First-principles data

Compound	Space group	Method	Conduction-band effective mass [m₀]
SrAl2ZrO6	#121	DFT-LDA	1.22